{"formula": "pristine MgO (100) facet", "case": "surface Mg atom (bonded to 5 O, and to Cl of the adsorbate; 0.1 Å above the adsorbate-free surface's top heavy atom; one of 2 alike) beside the adsorbed product of the step Si2Cl6 → SiCl3* + SiCl3* (SiCl3 = trichlorosilyl), θ = 0.71 nm⁻²", "xc": "PBEsol ΔSCF on r2SCAN+rVV10 geometries", "remark": "its lab check passed, but had no case like this; its calibration, in a metal, may not carry over; the product may have lower forms", "Mg 2p3/2 core ionization energy (relative to the vacuum level of the surface with no adsorbate, calibrated using one experimental peak) [eV]": 53.55}